DFT results

Task: estimate the ωB97X-D3(BJ) result for gaseous Zr(vinyl)(NMe2)3⁻ (doublet, anion of: tris(dimethylamido)(vinyl)zirconium) (remark: the ion is at best metastable).
Answer: Zr-C distance (center to ligand) 2.143 Å, shortest Zr-N distance (center to ligand) 2.108 Å, longest Zr-N distance (center to ligand) 2.117 Å, smallest C-Zr-N angle 108 degrees, largest C-Zr-N angle 117 degrees and smallest N-Zr-N angle 107 degrees